Computed values

1. C5H8NO3PS (P21/c), at 1.5 GPa: r2SCAN+D3(BJ) (remark: doubtful: two programs disagree under rVV10) conduction-band effective mass 6.92 m0
2. NbV$_5$ (#65): DFT (PBEsol) electronic density of states near the Fermi level (within about 0.2 eV) 1.664 states/eV per atom, isotropic shear modulus μ (Hill approximation) 35.35 GPa, aggregate Young's modulus Y (VRH) 99.87 GPa, polycrystalline Poisson's ratio ν (Hill average) 0.412, polycrystalline P-wave velocity 5.825 km/s, transverse elastic wave velocity in the polycrystal 2.248 km/s
3. InSnP (#107): r2SCAN meta-GGA cell volume per atom 23.5 Å^3/atom
4. NiCo$_6$Pt (#187): DFT (PBEsol) cell volume per atom 11.0 Å^3/atom
5. CoPt2Al2 (Imm2), on the lattice of CoAg2Al2: r2SCAN meta-GGA mean distance to the closest neighbouring atom 2.536 Å, avg. 1NN shell distance (Pt site) 2.886 Å
6. Na$_3$BrI$_2$ (#8), P1 order: DD-RSH-CAM computed bandgap 6.45 eV
7. C$_{10}$H$_{12}$N$_2$O$_4$ (#2): DD-r2SCANH computed bandgap 6.85 eV
8. MnHfSb$_2$ (#164): AM05 electronic density of states near the Fermi level (within about 0.2 eV) 0.535 states/eV per atom, mean magnitude of the group velocity on the Fermi surface 5.029 10⁵ m/s, spin polarisation of the electronic states near the Fermi level -4.17 %, maximum local spin moment 3.617 μB
9. SrIrNi (#74), +1.6% uniaxial strain along [100]: HSE12s+SOC electronic density of states near the Fermi level (within about 0.2 eV) 0.469 states/eV per atom
10. Nb2Co3NiSi4 (P-4m2): r2SCAN meta-GGA cell volume per atom 12.7 Å^3/atom
11. MgMn$_2$GeO$_6$ (#146): DFT (PBEsol) ΔH$_f$ -1.97 eV atom⁻¹
12. MgAuZn$_2$Ge (#107): HSE06 hybrid DFT computed bandgap 0.00 eV
13. Ru$_4$IrCu$_3$Al$_8$ (#38): optPBE-vdW cell volume per atom 13.6 Å^3/atom
14. AsTe (#225): OFR2 cell volume per atom 25.1 Å^3/atom
15. InAl$_2$N$_2$As (#156), on the lattice of GaAl2N2As: r2SCAN meta-GGA electronic density of states near the Fermi level (within about 0.4 eV) 0.248 states/eV per atom
16. Lu$_3$ScSb$_4$ (#221), -1.5% uniaxial strain along [111]: rMS-RPBEl axial stress under uniaxial loading (tensile positive) -0.333 GPa